Computed values

lutetium tantalate (No. 65) by PBE → directionally averaged hole effective mass (harmonic mean) 3.289 m_e
Ga1 In2 N5 Sc2 (No. 160), +1% (0001) biaxial strain by PBEsol (remark: doubtful) → directionally averaged hole effective mass (harmonic mean) 0.454 m_e
Be1 O2 Sn1 (No. 122) by mBJ → directionally averaged hole effective mass (harmonic mean) 0.614 m_e
S6 Se1 Zn7 (No. 44), -1% (001) biaxial strain by PBEsol → directionally averaged hole effective mass (harmonic mean) 0.395 m_e, E$_{strain}$ 1.245 meV/atom, mean in-plane stress (negative in compression) -0.939 GPa
As4 Mg1 Si2 Zn1 (No. 82), uniaxially strained by -3.6% along [110], zero transverse strain by r2SCAN → directionally averaged hole effective mass (harmonic mean) 0.266 m_e, E$_{strain}$ 12.45 meV/atom, uniaxial stress (+ tensile, − compressive) -5.022 GPa
thallous carbonate (No. 193) by rSCAN → directionally averaged hole effective mass (harmonic mean) 0.399 m_e
Br1 I2 Pb1 Rb1 (No. 123), 4 GPa by PBE (remark: doubtful: the gap is so narrow that the bands may be inverted) → directionally averaged hole effective mass (harmonic mean) 0.023 m_e
Ba1 Cd1 Cl2 F2 (No. 166) by PBEsol (remark: doubtful) → directionally averaged hole effective mass (harmonic mean) 6.412 m_e
GeSi3 (P2/m) by PBE (remark: doubtful: the gap is so narrow that the bands may be inverted) → directionally averaged hole effective mass (harmonic mean) 0.203 m_e
stannic bromide (No. 14) by r2SCAN+D3(BJ) (remark: doubtful) → directionally averaged hole effective mass (harmonic mean) 1.429 m_e
BaPbZr2O6 (Pmm2) by PBEsol (remark: doubtful) → directionally averaged hole effective mass (harmonic mean) 1.698 m_e
Ti2N2O (Cmc21), -3% uniaxial strain along [001], other dimensions held by PBE (remark: doubtful) → directionally averaged hole effective mass (harmonic mean) 2.128 m_e
B1 gallium(III) nitride, -0.8% strain applied along the [111] axis by PBE → directionally averaged hole effective mass (harmonic mean) 0.652 m_e, E$_{strain}$ 0.899 meV/atom, uniaxial stress (+ tensile, − compressive) -3.741 GPa; vs lab value: unstrained GaN (P63mc): hole mass = 0.6 m_e (300 K)
ordered MoS$_{0.25}$Se$_{1.75}$ (No. 156), -1% (0001) biaxial strain by PBE+D3(BJ) → directionally averaged hole effective mass (harmonic mean) 1.208 m_e, E$_{strain}$ 2.998 meV/atom, mean in-plane stress (negative in compression) -2.366 GPa
Sr2AlNbO6 (P4/mmm) by LDA → directionally averaged hole effective mass (harmonic mean) 1.284 m_e
cubic lead titanium oxide (No. 221) by PBEsol (remark: doubtful) → directionally averaged hole effective mass (harmonic mean) 0.410 m_e